Task: estimate the r²SCAN result for cubic SrCaAgZn (F-43m, cubic).
Answer: imaginary part of the interband dielectric function at 3 eV 6.8 and imaginary part of the interband dielectric function at 5 eV 3.9

Q: What does r²SCAN give for tetragonal CaZn₄Ge₃ (P4/mmm, tetragonal)?
A: The imaginary part of the interband dielectric function at 0.5 eV is 43, the imaginary part of the interband dielectric function at 0.75 eV is 23, the imaginary part of the interband dielectric function at 1 eV is 14, the imaginary part of the interband dielectric function at 1.25 eV is 17, the imaginary part of the interband dielectric function at 1.5 eV is 29 and the imaginary part of the interband dielectric function at 2 eV is 24.

Q: What does r²SCAN give for tetragonal Pd₁₂Cu₃Ag (P4/mmm, tetragonal)?
A: The imaginary part of the interband dielectric function at 3 eV is 9.6 and the imaginary part of the interband dielectric function at 5 eV is 5.3.

Task: estimate the r²SCAN result for tetragonal RhIr₃ (I4/mmm, tetragonal).
Answer: imaginary part of the interband dielectric function at 0.5 eV 133, imaginary part of the interband dielectric function at 0.75 eV 73, imaginary part of the interband dielectric function at 1 eV 51, imaginary part of the interband dielectric function at 1.25 eV 42, imaginary part of the interband dielectric function at 1.5 eV 40 and imaginary part of the interband dielectric function at 2 eV 36

Task: estimate the r²SCAN result for rhombohedral IrPt₂Ag (R-3m, rhombohedral).
Answer: imaginary part of the interband dielectric function at 0.5 eV 170, imaginary part of the interband dielectric function at 0.75 eV 123, imaginary part of the interband dielectric function at 1 eV 74, imaginary part of the interband dielectric function at 1.25 eV 39, imaginary part of the interband dielectric function at 1.5 eV 28 and imaginary part of the interband dielectric function at 2 eV 21

Q: What does r²SCAN give for monoclinic Ag₂Zn₄Ga (C2/m, monoclinic)?
A: The imaginary part of the interband dielectric function at 0.5 eV is 52, the imaginary part of the interband dielectric function at 0.75 eV is 33, the imaginary part of the interband dielectric function at 1 eV is 30, the imaginary part of the interband dielectric function at 1.25 eV is 41, the imaginary part of the interband dielectric function at 1.5 eV is 40 and the imaginary part of the interband dielectric function at 2 eV is 28.

Q: What does r2SCAN+rVV10 give for rhombohedral graphite (carbon)?
A: The imaginary part of the interband dielectric function at 0.5 eV is 19, the imaginary part of the interband dielectric function at 0.75 eV is 13, the imaginary part of the interband dielectric function at 1 eV is 9.8, the imaginary part of the interband dielectric function at 1.25 eV is 8.0, the imaginary part of the interband dielectric function at 1.5 eV is 6.9 and the imaginary part of the interband dielectric function at 2 eV is 5.8.

Task: estimate the r²SCAN result for Sc5PdPt2 (Pbam).
Answer: imaginary part of the interband dielectric function at 3 eV 9.8 and imaginary part of the interband dielectric function at 5 eV 9.3

Q: What does r²SCAN give for Hf2FeCu (Fm-3m)?
A: The imaginary part of the interband dielectric function at 0.5 eV is 73, the imaginary part of the interband dielectric function at 0.75 eV is 36, the imaginary part of the interband dielectric function at 1 eV is 26, the imaginary part of the interband dielectric function at 1.25 eV is 22, the imaginary part of the interband dielectric function at 1.5 eV is 17 and the imaginary part of the interband dielectric function at 2 eV is 16.

Task: estimate the r²SCAN result for tetragonal Ti₄CoCu (P4/mmm, tetragonal).
Answer: imaginary part of the interband dielectric function at 3 eV 14 and imaginary part of the interband dielectric function at 5 eV 9.2

Task: estimate the r²SCAN result for CsCl-type CaHg.
Answer: imaginary part of the interband dielectric function at 0.5 eV 42, imaginary part of the interband dielectric function at 0.75 eV 12, imaginary part of the interband dielectric function at 1 eV 8.1, imaginary part of the interband dielectric function at 1.25 eV 6.5, imaginary part of the interband dielectric function at 1.5 eV 6.6 and imaginary part of the interband dielectric function at 2 eV 5.4

Q: What does r2SCAN+rVV10 give for hexagonal RaCaAs₂ (P-6m2, hexagonal)?
A: The imaginary part of the interband dielectric function at 3 eV is 5.1 and the imaginary part of the interband dielectric function at 5 eV is 8.8.

Q: What does r²SCAN give for hexagonal LaRh₆Sn₃Si (P-6m2, hexagonal)?
A: The imaginary part of the interband dielectric function at 3 eV is 14 and the imaginary part of the interband dielectric function at 5 eV is 9.0.

Task: estimate the r²SCAN result for orthorhombic Cu₆AlGe (Pmm2, orthorhombic).
Answer: imaginary part of the interband dielectric function at 0.5 eV 89, imaginary part of the interband dielectric function at 0.75 eV 50, imaginary part of the interband dielectric function at 1 eV 23, imaginary part of the interband dielectric function at 1.25 eV 12, imaginary part of the interband dielectric function at 1.5 eV 7.8 and imaginary part of the interband dielectric function at 2 eV 6.2

Task: estimate the r²SCAN result for orthorhombic BaAuSn₂ (Cmcm, orthorhombic).
Answer: imaginary part of the interband dielectric function at 0.5 eV 44, imaginary part of the interband dielectric function at 0.75 eV 29, imaginary part of the interband dielectric function at 1 eV 20, imaginary part of the interband dielectric function at 1.25 eV 17, imaginary part of the interband dielectric function at 1.5 eV 18 and imaginary part of the interband dielectric function at 2 eV 15

Q: What does r²SCAN give for orthorhombic Ce₂MnN₃ (Immm, orthorhombic)?
A: The imaginary part of the interband dielectric function at 0.5 eV is 22, the imaginary part of the interband dielectric function at 0.75 eV is 13, the imaginary part of the interband dielectric function at 1 eV is 11, the imaginary part of the interband dielectric function at 1.25 eV is 8.3, the imaginary part of the interband dielectric function at 1.5 eV is 6.3 and the imaginary part of the interband dielectric function at 2 eV is 11.

Task: estimate the r²SCAN result for La2Ni2Sn (C2/c).
Answer: imaginary part of the interband dielectric function at 3 eV 14 and imaginary part of the interband dielectric function at 5 eV 7.5

Task: estimate the r²SCAN result for cubic NbMn₄Fe (F-43m, cubic).
Answer: imaginary part of the interband dielectric function at 3 eV 21 and imaginary part of the interband dielectric function at 5 eV 9.6

Q: What does r²SCAN give for Pd3AuB (Amm2)?
A: The imaginary part of the interband dielectric function at 0.5 eV is 53, the imaginary part of the interband dielectric function at 0.75 eV is 22, the imaginary part of the interband dielectric function at 1 eV is 16, the imaginary part of the interband dielectric function at 1.25 eV is 21, the imaginary part of the interband dielectric function at 1.5 eV is 19 and the imaginary part of the interband dielectric function at 2 eV is 13.

Q: What does r²SCAN give for orthorhombic Ti₃GeN (Cmcm, orthorhombic)?
A: The imaginary part of the interband dielectric function at 0.5 eV is 55, the imaginary part of the interband dielectric function at 0.75 eV is 36, the imaginary part of the interband dielectric function at 1 eV is 31, the imaginary part of the interband dielectric function at 1.25 eV is 27, the imaginary part of the interband dielectric function at 1.5 eV is 24 and the imaginary part of the interband dielectric function at 2 eV is 17.

Task: estimate the r²SCAN result for Ti3NbC2As2 (P3m1).
Answer: imaginary part of the interband dielectric function at 0.5 eV 60, imaginary part of the interband dielectric function at 0.75 eV 37, imaginary part of the interband dielectric function at 1 eV 30, imaginary part of the interband dielectric function at 1.25 eV 28, imaginary part of the interband dielectric function at 1.5 eV 25 and imaginary part of the interband dielectric function at 2 eV 17

Q: What does r2SCAN+rVV10 give for orthorhombic La₄SnSe₂S (Imma, orthorhombic)?
A: The imaginary part of the interband dielectric function at 0.5 eV is 25, the imaginary part of the interband dielectric function at 0.75 eV is 10, the imaginary part of the interband dielectric function at 1 eV is 6.3, the imaginary part of the interband dielectric function at 1.25 eV is 5.3, the imaginary part of the interband dielectric function at 1.5 eV is 7.2 and the imaginary part of the interband dielectric function at 2 eV is 7.9.

Task: estimate the r²SCAN result for tetragonal CuMgInF₆ (P4₂nm, tetragonal).
Answer: imaginary part of the interband dielectric function at 0.5 eV 1.3, imaginary part of the interband dielectric function at 0.75 eV 0.86, imaginary part of the interband dielectric function at 1 eV 0.70, imaginary part of the interband dielectric function at 1.25 eV 0.63, imaginary part of the interband dielectric function at 1.5 eV 0.62 and imaginary part of the interband dielectric function at 2 eV 0.97

Q: What does r²SCAN give for tetragonal LaNiRhGa₂ (P4/nmm, tetragonal)?
A: The imaginary part of the interband dielectric function at 3 eV is 9.4 and the imaginary part of the interband dielectric function at 5 eV is 6.0.